First-principles data

PBE predicts that SrPt2As2 in P4/nmm has a ΔEf of -0.76 eV/atom.

r2SCAN gives SrCaMn2O6 in Pmn21 a D_calc of 5.22 g/cm^3, a decomposition energy ΔEd (compound minus competing phases) of 37 meV per atom and an E_coh per atom of 5.33 eV/atom.